First-principles data

crystal; symmetry; system; method; remark; result
tungsten disulfide (WS2); -; freestanding sheet, +1% biaxial strain in its plane; r²SCAN; -; theoretical bandgap 1.62 eV
trigonal Ge2V2Te5; P-3m1, no. 164; -; HSE06; -; magnetization M 0.45 μB per atom
trigonal In2NSb; P3m1, no. 156; -; GGA-PBEsol; -; "density of states within about 0.2 eV of the Fermi energy 0.392 states/eV per atom; mean carrier speed at the Fermi energy 4.829 10⁵ m/s"
CrTaNbC3; Amm2; no spin; r²SCAN; -; density of states within about 0.4 eV of the Fermi energy 0.653 states/eV per atom
orthorhombic In4PAs2Sb; Aem2, no. 39; -; vdW-DF-cx; doubtful: it includes the strain energy of another functional's geometry; energy relative to the ordered Pmm2 structure 4.013 meV/atom
PbSn3O4; Cm; at 2 GPa; rev-vdW-DF2; -; "longest Sn–X distance (X = first-shell neighbor) 2.462 Å; (V − V0)/V0 -5.966 %"
monoclinic In3Al4P5As2; Cm, no. 8; +3.6% shear strain between [001] and [010]; GGA-PBE; -; me* 0.11 m_0
trigonal TlInN2; P3m1, no. 156; -; GGA-PBEsol; -; cell volume per atom 16.3 Å³ per atom
orthorhombic Sr2HfTiO6; Amm2, no. 38; +3% biaxial strain in the (001) plane, other dimensions held; GGA-PBEsol; -; me* 1.60 m_0
orthorhombic ordered NiGe0.5Si0.5; Pmn21, no. 31; -1% biaxial strain in the (010) plane; GGA-PBEsol; -; theoretical bandgap 0.00 eV
GeSb2SeTe3; -; freestanding sheet, +0.5% uniaxial strain along a shortest lattice vector; HSE06; doubtful: the k-points may have missed a band edge, or a crossing of bands; ionisation energy 5.15 eV
orthorhombic ZrVH3; Cmcm, no. 63; -; GGA-PBEsol; -; "density of states within about 0.2 eV of the Fermi energy 0.528 states/eV per atom; spin polarisation near the Fermi level 21.76 %; largest single-site spin moment (m_max) 0.670 μ_B"